Computed values

crystal	symmetry	functional	phonon resistivity ρph perpendicular to c at room temperature [uOhm cm]	phonon-limited resistivity along the c axis at room temperature [uOhm cm]	electron-phonon mass enhancement parameter λ	electron MFP at room temperature [nm]
trigonal PtRh2	P-3m1, trigonal	r²SCAN	7.162	9.016	0.470	5.584
tetragonal CaAgYZn	P4mm, tetragonal	r²SCAN	29.30	37.64	0.386	5.497